First-principles data

| Compound | System | Functional | Remark | Core-level F 1s binding energy (from the vacuum level of the adsorbate-free surface, calibrated to one measured line) [eV] |
|---|---|---|---|---|
| bare m-HfO2(-111) surface | F atom (bonded to Si; F-Si 1.63 Å) of intact adsorbed SiF4, adsorbed at a surface density of 0.76 × 10¹⁴ per cm² | PBEsol ΔSCF on r²SCAN+rVV10 geometries | its lab check passed, but had no case like this; at best metastable, as a reacted form is lower | 690.68 |